Simulation summary

zinc blende gallium(III) arsenide [F-43m, cubic], Ag_{Ga} center, charge -1, spin 1/2, about C1 symmetry, nucleus: As with 3 Ga at 2.40 to 2.43 Å and 1 Ag at 2.51 Å, 4.09 Å from the atom with the most spin by DD-PBE0 on HSE06 geometries (remark: sensitive to the k-mesh; the isotropic part lacks core polarization) => ⁷⁵As isotropic hyperfine coupling constant a_iso 17.2 MHz, ⁷⁵As anisotropic hyperfine constant b (A∥ = a + 2b) 19.4 MHz
hydroxylated anatase TiO2(001), with 4.7 terminal OH per nm², reaction O-TiBr3* + H2O → O-TiBr2(OH)* + HBr (co-reactant's ligand exchange; following O-H* + TiBr4 → O-TiBr3* + HBr; the grafted Ti is bonded to one O and one OH of the surface), 1.28 nm² cell by r2SCAN+rVV10 => ZPE(adsorbed state before reaction) − ZPE(separated reactants) 0.10 eV, ZPE(separated products) − ZPE(separated reactants) -0.07 eV